First-principles data

IrSi (iridium monosilicide) in Pnma, #62, hydrogen diffusing interstitially, at the highest saddle for diffusion in three dimensions, H next to 1 Ir and 2 Si | DFT (r2SCAN) | closest H-Ir contact 1.61 Å | closest H-Si contact 1.96 Å | H offset from the nearest ideal Ir position 1.54 Å | jump length λ of the hydrogen atom 1.69 Å
AlIr in Pm-3m, #221, hydrogen trapped by the aluminum vacancy, H next to 2 Ir | DFT (r2SCAN) (remark: the real crystal is probably full of vacancies, unlike this ideal one) | closest H-Ir contact 1.75 Å | off-center displacement of H from the vacancy at the nearest ideal Al site 1.18 Å